Computed values

Crystal	Space group	Theory	Result
TiMo2	I4/mmm	r2SCAN+D4	plasmonic quality −ε1/ε2 at 633 nm 0.00; reflectance at 633 nm 61 %; share of sunlight that a flat surface absorbs 36 %; transmittance of daylight through a film 10 nm thick 14 %
CaCuSb	P63/mmc	r2SCAN+rVV10	plasmonic quality −ε1/ε2 at 633 nm 0.00; reflectance at 633 nm 54 %; transmittance of daylight through a film 10 nm thick 16 %; contrast of the reflectance between polarisations at 633 nm 7 points; mean ε2 of the transitions between bands from 800 to 2500 nm 0.3; mean absorption of a small sphere in water from 700 to 1350 nm 0.3 μm² per μm³
NbSb2	C2/m	r2SCAN	plasmonic quality −ε1/ε2 at 633 nm 0.00; reflectance at 633 nm 49 %; transmittance of daylight through a film 10 nm thick 20 %
CoNi3P12	R-3	r2SCAN	plasmonic quality −ε1/ε2 at 633 nm 0.00; reflectance at 633 nm 44 %; transmittance of daylight through a film 10 nm thick 20 %; contrast of the reflectance between polarisations at 633 nm 1 points; ratio of the second-greatest to the greatest of the three principal plasma energies 0.89; mean ε2 of the transitions between bands from 800 to 2500 nm 16.5
HfTe5	Cmcm	r2SCAN+rVV10	plasmonic quality −ε1/ε2 at 633 nm 0.00; reflectance at 633 nm 48 %
Ac2GeTe7	Cmm2	r2SCAN+D4	plasmonic quality −ε1/ε2 at 633 nm 0.00; reflectance at 633 nm 42 %; share of sunlight that a flat surface absorbs 47 %; transmittance of daylight through a film 10 nm thick 62 %
α-TiNI	-	r2SCAN	plasmonic quality −ε1/ε2 at 633 nm 0.00; reflectance at 633 nm 34 %; transmittance of daylight through a film 10 nm thick 44 %; contrast of the reflectance between polarisations at 633 nm 7 points
orthorhombic PdSe2	Pbca	r2SCAN+rVV10	plasmonic quality −ε1/ε2 at 633 nm 0.00; reflectance at 633 nm 47 %; transmittance of daylight through a film 10 nm thick 30 %; contrast of the reflectance between polarisations at 633 nm 7 points; mean ε2 of the transitions between bands from 800 to 2500 nm 4.4; mean absorption of a small sphere in water from 700 to 1350 nm 1.9 μm² per μm³
BaHgGe	P63/mmc	r2SCAN	plasmonic quality −ε1/ε2 at 633 nm 0.25; reflectance at 633 nm 54 %; transmittance of daylight through a film 10 nm thick 37 %
ThSbTe	Immm	r2SCAN	plasmonic quality −ε1/ε2 at 633 nm 0.00; reflectance at 633 nm 32 %; transmittance of daylight through a film 10 nm thick 40 %
SrSbSeF	C2/m	r2SCAN	plasmonic quality −ε1/ε2 at 633 nm 0.52; reflectance at 633 nm 54 %; transmittance of daylight through a film 10 nm thick 78 %
orthorhombic Cr2B	-	r2SCAN	plasmonic quality −ε1/ε2 at 633 nm 0.00; reflectance at 633 nm 57 %; contrast of the reflectance between polarisations at 633 nm 5 points; ratio of the second-greatest to the greatest of the three principal plasma energies 0.91
CaBiI	P21/m	r2SCAN	plasmonic quality −ε1/ε2 at 633 nm 0.54; reflectance at 633 nm 60 %; transmittance of daylight through a film 10 nm thick 74 %
TiTeS	P3m1	r2SCAN+D4	plasmonic quality −ε1/ε2 at 633 nm 0.00; reflectance at 633 nm 36 %; share of sunlight that a flat surface absorbs 55 %; transmittance of daylight through a film 10 nm thick 39 %
Ta2WSi6	C222	r2SCAN	plasmonic quality −ε1/ε2 at 633 nm 0.00; reflectance at 633 nm 51 %; transmittance of daylight through a film 10 nm thick 17 %
SrCuP	P63/mmc	r2SCAN+rVV10	plasmonic quality −ε1/ε2 at 633 nm 0.00; reflectance at 633 nm 42 %
ScAuSi	P-6m2	r2SCAN	plasmonic quality −ε1/ε2 at 633 nm 0.00; reflectance at 633 nm 51 %; transmittance of daylight through a film 10 nm thick 25 %; contrast of the reflectance between polarisations at 633 nm 24 points; mean ε2 of the transitions between bands from 800 to 2500 nm 20.6; mean absorption of a small sphere in water from 700 to 1350 nm 3.0 μm² per μm³
Mg3NiPt2Sn3	P3m1	r2SCAN	plasmonic quality −ε1/ε2 at 633 nm 0.52; reflectance at 633 nm 60 %; transmittance of daylight through a film 10 nm thick 38 %; contrast of the reflectance between polarisations at 633 nm 3 points; mean ε2 of the transitions between bands from 800 to 2500 nm 33.4; mean absorption of a small sphere in water from 700 to 1350 nm 5.6 μm² per μm³
tetragonal InTe	I4/mcm	r2SCAN+rVV10	plasmonic quality −ε1/ε2 at 633 nm 0.00; reflectance at 633 nm 42 %; transmittance of daylight through a film 10 nm thick 26 %; contrast of the reflectance between polarisations at 633 nm 4 points